First-principles data

At the r2SCAN+SOC level, the (010) surface plane of LaY<sub>4</sub>P<sub>5</sub> (#71) (11.4 Å thick) shows a surface energy of 0.74 J/m².
At the PET-OMat-S (machine-learned potential) level, the (100) surface plane of Ti<sub>2</sub>V<sub>3</sub>Si<sub>4</sub> (#14) (12.1 Å thick) shows a surface energy of 2.11 J/m².
At the rev-vdW-DF2 level, the (001) surface plane of La<sub>2</sub>AsSe (#141) (12.1 Å thick) (remark: doubtful: it includes the strain energy of another functional's geometry) shows a surface energy of 0.74 J/m².
At the r²SCAN level, the (10-11) surface plane of Ta<sub>6</sub>Co<sub>7</sub> mu phase (12.3 Å thick) shows a surface energy of 3.28 J/m².
At the MS1 level, the (100) surface of SrAg2SbAs (P4/nmm) (4.6 Å film) (remark: doubtful: it includes the strain energy of another functional's geometry) shows a surface energy of 0.57 J/m².
At the r2SCAN+SOC level, the (100) surface plane of Zr<sub>4</sub>NS (#109) (7.9 Å thick) (remark: doubtful: it includes the strain energy of another functional's geometry) shows a surface energy of 1.64 J/m².
At the PBEsol level, the (110) surface plane of ScZrRuGa (#99) (6.9 Å thick) shows a surface energy of 1.82 J/m².
At the LDA level, the (100) surface plane of LiCdPSe<sub>4</sub> (#82) (12.4 Å thick) (remark: doubtful: it includes the strain energy of another functional's geometry) shows a surface energy of 0.32 J/m².